Simulation summary

compound & space group & system & theory & remark & result \\
\hline
Al(CH$_{3}$CH(CH$_{2}$)CH$_{3}$)3F(ad) → Al(CH$_{3}$CH(CH$_{2}$)CH$_{3}$)3(ad) + F(ad) on RuAl(100) (Al-terminated) & - & - & harmonic transition-state theory on rev-vdW-DF2 & this method missed its lab check on barriers; only an estimate, as no saddle converged & log10 of the forward rate constant in s⁻¹ at 200 °C -5.0; log10 of the forward rate constant in s⁻¹ at 300 °C -1.6; log10 of the forward rate constant in s⁻¹ at 400 °C 0.7; log10 of the reverse rate coefficient in s⁻¹ per surface site at 300 °C, for unit coverages of the reacting species 3.3 \\
N2 adsorbed on TiN(111), with a full layer of NH in the places of the next N & - & coverage 1.08 per nm², intact & rev-vdW-DF2 & not checked against measurements; an idealized termination & adsorption energy E$_{ads}$ (negative = exothermic) -0.10 eV \\
carborundum & P6$_{3}$mc, #186 & glide on (0001) with slip vector 1/3[$\bar{1}$100], 4H polytype, glide set, 3% tensile strain normal to the slip plane, work against the constant normal stress included & HSE06 on r2SCAN geometries & not checked against measurements & unstable stacking-fault energy, relaxed only along the normal 3007 mJ/m²; GSFE at full slip (normal relaxation only) 13.7 mJ/m² \\
clean Cu(111) slab & - & etch step CHF3(g) → CHF2 (on 1 Cu) + F (on 3 Cu) (CHF3 breaking its C-F bond), 0.88 nm² slab cell & r2SCAN+rVV10 & - & fluorine-carbon distance in the transition-state geometry, for the bond that breaks 2.10 Å; lower bound on the imaginary frequency of the first-order saddle point 341 cm^-1 \\
gaseous NClBr & - & name: bromochloronitrogen & binary-encounter-Bethe (BEB) theory on Hartree-Fock orbitals with an ωB97M-V threshold & not checked against measurements & total cross section for ionization by electron impact at 70 eV 8.50 Å²; total cross section for ionization by electron impact at 100 eV 8.19 Å²; total cross section for ionization by electron impact at 200 eV 6.39 Å²; total cross section for ionization by electron impact at 500 eV 3.69 Å²; total cross section for ionization by electron impact at 1000 eV 2.22 Å² \\
an extra Ru atom in amorphous InGaZnO4 & - & charge +4, Fermi level at mid-gap, mean over cells' lowest sites & DD-PBE0 on r2SCAN geometries & not checked against measurements; a learned potential made the glass & solution energy (atomic Ru reference) -7.45 eV \\
CH3CH2CH2 adsorbed on Ni(111) & - & - & rev-vdW-DF2 & this method missed its lab check & formation energy relative to CH$_{4}$(g) and H$_{2}$(g) 1.60 eV \\
gas-phase reaction e + Se(OH) → Se⁺ + OH + 2e & - & - & CCSD(T)//ωB97X-D3(BJ) & not checked against measurements & thermochemical onset at 0 K 12.36 eV \\
gas-phase dissociative ionization e⁻ + SnCl2(SMe2) → SnCl2 + Me2S⁺ + 2 e⁻ & - & - & PBE0-D3(BJ)//ωB97X-D3(BJ) & not checked against measurements & thermochemical onset at 0 K 9.36 eV \\
doubly H-occupied O vacancy in low-density a-InGaZnO$_{4}$, ρ = 5.24 g cm⁻³ & - & average over sites & HISS + transition-state theory with r2SCAN prefactors & a learned potential made the glass; not checked against measurements & log10 rate constant (s⁻¹) at 100 °C for M–H → M′–H transfer over the lowest barrier, q = 0 1.5; log10 rate constant (s⁻¹) at 250 °C for M–H → M′–H transfer over the lowest barrier, q = 0 4.8; log10 rate constant (s⁻¹) at 400 °C for M–H → M′–H transfer over the lowest barrier, q = 0 6.6 \\
adsorbed Al cluster of size n = 5 on Mo(110) & - & most stable structure located, not reacted with the substrate & r2SCAN+rVV10 & this method missed its lab check & per-atom dissociation energy of the supported cluster into isolated adatoms 0.32 eV; reaction energy for cluster(N) → cluster(N−1) + isolated adatom, all adsorbed 0.34 eV; ΔE per atom relative to bulk metal -0.79 eV; binding energy per atom relative to free atoms (positive = bound) 4.53 eV; binding energy relative to separate adsorbed clusters of 3 and 2 atoms (positive if bound) 0.52 eV \\
CO$_{2}$ on Si-CH$_{3}$-terminated α-cristobalite SiO$_{2}$(101) (4.9 Si-CH$_{3}$ per nm²) & - & coverage 0.61 per nm², reacted: C2H3O2 (with CH3 from the surface, on Si) & r2SCAN+rVV10 & not checked against measurements; other products may be lower & reactive chemisorption energy, gas-phase reference (negative = exothermic) -0.89 eV \\
single Ir adatom on clean tetragonal W$_{2}$N(001) (β-Mo$_{2}$N structure) & - & - & transition-state theory on rev-vdW-DF2 & the same calculation in r2SCAN+rVV10 missed its lab check on barriers; the adatom is metastable, as it's lower once it enters or rearranges the surface; the surface is metastable, as it has a lower form & k$_{hop}$,2 per path, second-easiest direction (T = 25 °C) 3.1e-15 s⁻¹; k$_{hop}$,2 per path, second-easiest direction (T = 100 °C) 6.4e-10 s⁻¹; k$_{hop}$,2 per path, second-easiest direction (T = 250 °C) 0.00074 s⁻¹; k$_{hop}$,2 per path, second-easiest direction (T = 400 °C) 1.7 s⁻¹ \\
pseudomorphic zinc on iridium (100) & - & - & RPBE & the same calculation in r2SCAN+rVV10 missed its lab check on wetting & layer 1 addition energy per atom, relative to the equilibrium bulk metal (negative: wets) -0.99 eV; incremental formation energy per atom of layer 2 vs. unstrained bulk metal 0.01 eV; incremental formation energy per atom of layer 3 vs. unstrained bulk metal 0.01 eV; first-monolayer wetting energy per unit area relative to the bulk metal (negative = wetting) -2.09 J/m^2; binding energy per atom of the first monolayer relative to free atoms (positive = bound) 1.73 eV; first-monolayer subsurface energy relative to the surface overlayer, per atom (negative if burial is favoured) 0.96 eV \\
an O vacancy with added H near the interface of amorphous HfO2 on amorphous InGaZn4O7 & - & 0.9 Å into the amorphous InGaZn4O7 from interface 2 & HSE & one site in one model; a nearby site is lower; a lower state of another sort isn't counted; a lower structure may be missing; the passivant doesn't stay bonded at the defect; includes a wider rearrangement of the stack; not checked against measurements & dissociation energy for release of a free H atom, defect charge q = +2 in both initial and final states 5.10 eV; E$_{b}$(H) at E$_{F}$ = midgap of a-InGaZn$_{4}$O$_{7}$ (vs. free H atom, E$_{b}$ > 0 means bound) 5.10 eV \\
Si(111)-H surface with 3.5 nm⁻² of additional adsorbed H on top of one H per top Si atom & - & reaction H(g) → H(surface), 1.15 nm² slab cell & rev-vdW-DF2//r2SCAN+rVV10 & r2SCAN+rVV10 missed its lab check on metals; a rebuilt layer, which a real surface needn't reach & average ΔE of reaction over the coverage range from zero to the present coverage -2.16 eV \\